Calculated properties

AgHS (C2/m), neutral H interstitial, 24-atom cell, from the pure elements by HSE06 (remark: doubtful: it includes the strain energy of another functional's geometry) => E_f 2.12 eV
cubic NiCuAl2(110) surface (Fm-3m, cubic), film thickness 10.3 Å by PET-OMat-S (machine-learned potential) => surface energy γ 1.24 J/m²